crystal & symmetry & system & functional & remark & γ$_{surf}$ [J/m²] & expt. \\
\hline
Ca2C2At & C2/c & (010) surface, 8.5 Å film & hybrid DFT (HSE06) & doubtful: it includes the strain energy of another functional's geometry & 0.57 & - \\
Sc$_5$Ir$_4$Pd & P4/mmm & (110) surface, 4.5 Å thick film & BEEF-vdW & doubtful: it includes the strain energy of another functional's geometry & 1.58 & - \\
LaYBi2 & R-3m & (11-20) surface, 11.3 Å film & DFT-LDA & doubtful: it includes the strain energy of another functional's geometry & 1.09 & - \\
Ta$_5$Cu$_4$Ge$_4$ & I4/m & (101) surface, 10.3 Å thick film & HSE12s & doubtful: it includes the strain energy of another functional's geometry & 2.39 & - \\
CeAgPb & P63mc & (10-10) surface, 8.4 Å film & DFT (PBEsol) & - & 1.18 & - \\
AlB$_3$P$_2$As$_2$ & P3m1 & (11$\bar{2}$0) surface, 6.7 Å thick film & DFT (PBEsol) & - & 0.73 & - \\
MnCo$_3$Ga$_2$ & Cmmm & (010) surface, 5.9 Å thick film & hybrid DFT (HSE06) & doubtful: it includes the strain energy of another functional's geometry & 1.02 & - \\
CaMg$_4$Au$_2$ & P4$_2$/mnm & (001) surface, 4.4 Å thick film & r2SCAN+SOC & doubtful: it includes the strain energy of another functional's geometry & 0.91 & - \\
GaAlPAs & P3m1 & (11-20) surface, 7.8 Å film & hybrid DFT (HSE06) & - & 0.72 & - \\
CdZn$_2$O$_3$ & I$\bar{4}$m2 & (100) surface, 6.6 Å thick film & DFT (PBEsol) & - & 0.92 & - \\
Nb$_5$Ru & P4/mmm & (110) surface, 9.1 Å thick film & HISS & doubtful: it includes the strain energy of another functional's geometry & 2.68 & - \\
HoCuAs$_2$ & P4/nmm & (101) surface, 3.6 Å thick film & MACE-MPA-0 (machine-learned potential) & - & 0.90 & - \\
Hf5CN4 & I4/mmm & (110) surface, 9.0 Å film & DFT-LDA & doubtful: it includes the strain energy of another functional's geometry & 2.06 & - \\
Y$_5$SnS$_4$ & I4/m & (001) surface, 11.2 Å thick film & DFT (PBEsol) & - & 0.58 & - \\
Na (sodium) & Im$\bar{3}$m & (111) surface, 4.8 Å thick film & EAM (force field) & - & 0.17 & Na (Im-3m): mean surface energy 0.28 J/m² \\
Cd$_3$ZnS$_3$Te & P3m1 & (11$\bar{2}$0) surface, 4.1 Å thick film & hybrid DFT (HSE06) & - & 0.18 & - \\
Mg$_2$Cd$_3$S$_2$Se$_3$ & Cm & (010) surface, 8.4 Å thick film & PBEsol+D3(BJ) & doubtful: it includes the strain energy of another functional's geometry & 0.63 & - \\
La$_2$Cr$_2$CSi$_2$ & I4/mmm & (100) surface, 4.0 Å thick film & DFT (PBEsol) & - & 1.65 & - \\
Ca3Mg2Ga4 & C2/m & (110) surface, 12.4 Å film & DFT (PBEsol) & - & 0.90 & - \\
ScMnGe & P4/nmm & (001) surface, 13.4 Å thick film & DFT (r2SCAN) & doubtful: it includes the strain energy of another functional's geometry & 1.04 & - \\
beta-tungsten monoboride & Cmcm & (100) surface, 9.5 Å thick film & r2SCAN+rVV10 & - & 4.20 & - \\
Ta3W2Mo & P3m1 & (11-20) surface, 6.8 Å film & hybrid DFT (HSE06) & doubtful: it includes the strain energy of another functional's geometry & 3.13 & - \\
Ti$_3$CuZn$_2$ & P4/mmm & (110) surface, 7.8 Å thick film & HSE03 & doubtful: it includes the strain energy of another functional's geometry & 1.84 & - \\
CoPdP & P4/nmm & (100) surface, 3.6 Å thick film & DFT (PBEsol) & - & 1.88 & - \\